Calculated properties

## amorphous HfO₂ surface with an OH density of 6.7 nm⁻², reaction O-[C3H9Si]* + InMe3 → O-InMe2* + [C3H9Si]Me (InMe3 = trimethylindium) at a full inhibitor layer of (dimethylamino)trimethylsilane (bound by SiMe3(NMe2) + H* → SiC3H9* + C2H7N; 2.5 per nm²), in-plane cell area 1.19 nm²
ωB97M-V//r²SCAN+rVV10 results
remark: not checked against measurements; one patch of a glass that a learned potential made
ΔEr for forming the adsorbed products from the non-interacting reactants: -0.97 eV
overall energy change of reaction from isolated reactants to isolated products: -0.39 eV